Simulation summary

Q: What does r2SCAN-D4//ωB97X-D3(BJ) give for the reactant complex for gas-phase abstraction from AlH(CH$_3$)$_2$ by atomic fluorine to give Al(CH$_3$)$_2$ and HF (doublet) (remark: not checked against measurements)?
A: The relative enthalpy ΔH at 298 K (isolated reactants taken as zero) is -369.8 kJ/mol.

Task: estimate the PBE0-D3(BJ)//ωB97X-D3(BJ) result for the post-reactive complex for WH(CH$_3$)$_5$ + BH$_3$ → WH$_2$(CH$_3$)$_4$ + BH$_2$CH$_3$ (ligand exchange, gas phase) (singlet) (remark: not checked against measurements).
Answer: relative enthalpy ΔH at 298 K (isolated reactants taken as zero) -169.2 kJ/mol

Task: estimate the r2SCAN-D4//ωB97X-D3(BJ) result for the post-reaction complex of the gas-phase protolysis Zr(N(CH$_3$)$_2$)4 + HI → Zr(N(CH$_3$)$_2$)3I + HN(CH$_3$)$_2$ (singlet) (remark: not checked against measurements).
Answer: relative enthalpy ΔH at 298 K (isolated reactants taken as zero) -170.3 kJ/mol

Q: What does r2SCAN-D4//ωB97X-D3(BJ) give for the encounter complex for gas-phase conversion of TaH$_3$Br$_2$ and SiH$_4$ into TaH$_4$Br and SiH$_3$Br by ligand exchange (singlet) (remark: not checked against measurements)?
A: The relative enthalpy ΔH at 298 K (isolated reactants taken as zero) is -28.6 kJ/mol.

Task: estimate the PBE0-D3(BJ)//ωB97X-D3(BJ) result for the reactant complex (RC) for Ga(C$_2$H$_5$)$_3$ + CH$_3$C(O)OH → Ga(CH$_3$C(O)O)(C$_2$H$_5$)$_2$ + C$_2$H$_6$ (protolysis, gas phase) (singlet) (remark: not checked against measurements).
Answer: relative enthalpy ΔH at 298 K (isolated reactants taken as zero) -56.2 kJ/mol

Task: estimate the PBE0-D3(BJ)//ωB97X-D3(BJ) result for the intermediate complex on the reactant side of the transition state for the gas-phase insertion WOCl$_4$ + GeH$_2$ → WO(GeH$_2$Cl)Cl$_3$ (singlet) (remark: not checked against measurements).
Answer: relative enthalpy ΔH at 298 K (isolated reactants taken as zero) -107.1 kJ/mol

Q: What does PW6B95-D3(BJ)//ωB97X-D3(BJ) give for the product complex of the gas-phase abstraction GaF3 + GeH3 → GaF2 + GeH3F (doublet) (remark: not checked against measurements)?
A: The relative enthalpy ΔH at 298 K (isolated reactants taken as zero) is -84.3 kJ/mol.

Q: What does PBE0-D3(BJ)//ωB97X-D3(BJ) give for the reactant complex of the gas-phase abstraction Ni(EtCp)2 + OH → Ni(cyclo[C(CH2CH2)CHCHCHCH])(EtCp) + H2O (doublet) (remark: not checked against measurements)?
A: The relative enthalpy ΔH at 298 K (isolated reactants taken as zero) is -109.3 kJ/mol.

Q: What does ωB97M-V//ωB97X-D3(BJ) give for the pre-addition complex of WOF$_4$ with HCOOH en route to W(HCOO)(OH)F$_4$ in the gas phase (singlet) (remark: not checked against measurements)?
A: The relative enthalpy ΔH at 298 K (isolated reactants taken as zero) is -56.9 kJ/mol.

Q: What does ωB97M-V//ωB97X-D3(BJ) give for an intermediate in the gas-phase ligand metathesis Ti(CH$_3$)Cl$_3$ + Zn(C$_2$H$_5$)$_2$ → Ti(C$_2$H$_5$)Cl$_3$ + Zn(C$_2$H$_5$)(CH$_3$) (singlet, whose only reacting bonds are the old Ti-C and the new Ti-C, off the path) (remark: not checked against measurements)?
A: The relative enthalpy ΔH at 298 K (isolated reactants taken as zero) is -50.8 kJ/mol.

Task: estimate the PBE0-D3(BJ)//ωB97X-D3(BJ) result for the reactant-side complex (gas-phase ligand exchange, YCl$_3$ + SiH$_3$N(CH$_3$)$_2$ → Y(N(CH$_3$)$_2$)Cl$_2$ + SiH$_3$Cl) (singlet) (remark: not checked against measurements).
Answer: relative enthalpy ΔH at 298 K (isolated reactants taken as zero) -139.6 kJ/mol

Q: What does ωB97M-V//ωB97X-D3(BJ) give for the encounter complex for gas-phase conversion of Rh(CH$_2$CHCH$_2$)(CO)$_2$ and In(CH$_3$)$_3$ into Rh(CH$_3$)(CO)$_2$ and In(CH$_2$CHCH$_2$)(CH$_3$)$_2$ by ligand exchange (singlet) (remark: not checked against measurements)?
A: The relative enthalpy ΔH at 298 K (isolated reactants taken as zero) is -50.9 kJ/mol.

Task: estimate the r2SCAN-D4//ωB97X-D3(BJ) result for an intermediate of the gas-phase ligand exchange AlH(CH3)2 + Al(N(CH3)2)3 → AlH(N(CH3)2)(CH3) + Al(N(CH3)2)2(CH3) (singlet, with both the old and the new bonds) (remark: not checked against measurements).
Answer: relative enthalpy ΔH at 298 K (isolated reactants taken as zero) -151.1 kJ/mol

Q: What does PBE0-D3(BJ)//ωB97X-D3(BJ) give for the entrance-channel complex of gas-phase protonolysis, MoOF4 + (CH3)2NNH2 → MoO(CH3N(CH3)NH)F3 + HF (singlet) (remark: not checked against measurements)?
A: The relative enthalpy ΔH at 298 K (isolated reactants taken as zero) is -89.1 kJ/mol.

Q: What does PW6B95-D3(BJ)//ωB97X-D3(BJ) give for the reactant complex of the gas-phase addition Mo((CH3)3CN)2Cl2 + BH3 → MoH(BH2NC(CH3)3)((CH3)3CN)Cl2 (singlet) (remark: not checked against measurements)?
A: The relative enthalpy ΔH at 298 K (isolated reactants taken as zero) is -78.8 kJ/mol.

Task: estimate the PBE0-D3(BJ)//ωB97X-D3(BJ) result for an intermediate in the gas-phase ligand metathesis W(CH$_3$)$_6$ + Zn(C$_2$H$_5$)$_2$ → W(C$_2$H$_5$)(CH$_3$)$_5$ + Zn(C$_2$H$_5$)(CH$_3$) (singlet, with both the old and the new bonds) (remark: not checked against measurements).
Answer: relative enthalpy ΔH at 298 K (isolated reactants taken as zero) -2.0 kJ/mol

Task: estimate the PBE0-D3(BJ)//ωB97X-D3(BJ) result for an intermediate of the gas-phase ligand exchange WH3F3 + AlH3 → WH4F2 + AlH2F (singlet, with both the old and the new bonds) (remark: not checked against measurements).
Answer: relative enthalpy ΔH at 298 K (isolated reactants taken as zero) -168.5 kJ/mol

Task: estimate the PW6B95-D3(BJ)//ωB97X-D3(BJ) result for the product complex of the gas-phase abstraction Hf(CH3O)4 + NH2 → Hf(CH3O)3(HCHO) + NH3 (doublet) (remark: not checked against measurements).
Answer: relative enthalpy ΔH at 298 K (isolated reactants taken as zero) -117.8 kJ/mol

Task: estimate the PBE0-D3(BJ)//ωB97X-D3(BJ) result for the initial complex formed between Mo(OH)$_3$Cl and H$_2$O in the gas phase before protolytic cleavage to Mo(OH)$_4$ and HCl (triplet) (remark: not checked against measurements).
Answer: relative enthalpy ΔH at 298 K (isolated reactants taken as zero) -51.6 kJ/mol

Task: estimate the PW6B95-D3(BJ)//ωB97X-D3(BJ) result for the product complex of the gas-phase ligand exchange Ru(CH3)Cl3 + Al(CH3)3 → Ru(CH3)2Cl2 + Al(CH3)2Cl (singlet) (remark: not checked against measurements; a ground state's spin is unsure).
Answer: relative enthalpy ΔH at 298 K (isolated reactants taken as zero) -205.2 kJ/mol

Q: What does r2SCAN-D4//ωB97X-D3(BJ) give for the product-side complex along the gas-phase abstraction path from Hf(CH$_3$O)$_4$ + OH to Hf(CH$_3$O)$_3$(HCHO) + H$_2$O (doublet) (remark: not checked against measurements)?
A: The relative enthalpy ΔH at 298 K (isolated reactants taken as zero) is -162.0 kJ/mol.

Task: estimate the ωB97M-V//ωB97X-D3(BJ) result for the reactant complex of the gas-phase abstraction Rh(Me-amd)(CO)2 + NH2 → Rh(CH3NC(CH2)NCH3)(CO)2 + NH3 (doublet; Me-amd: N,N'-dimethylacetamidinate) (remark: not checked against measurements).
Answer: relative enthalpy ΔH at 298 K (isolated reactants taken as zero) -16.5 kJ/mol

Q: What does PW6B95-D3(BJ)//ωB97X-D3(BJ) give for the product complex of the gas-phase protolysis Pt(MeCp)(CH3)3 + CH3C(O)OH → Pt(CH3C(O)O)(CH3)3 + MeCpH (singlet; MeCpH: 1-methylcyclopentadiene) (remark: not checked against measurements)?
A: The relative enthalpy ΔH at 298 K (isolated reactants taken as zero) is -21.6 kJ/mol.

Task: estimate the ωB97M-V//ωB97X-D3(BJ) result for the intermediate complex on the reactant side of the transition state for the gas-phase insertion TiBr$_4$ + SiHCl → Ti(SiHBrCl)Br$_3$ (singlet) (remark: not checked against measurements).
Answer: relative enthalpy ΔH at 298 K (isolated reactants taken as zero) -57.6 kJ/mol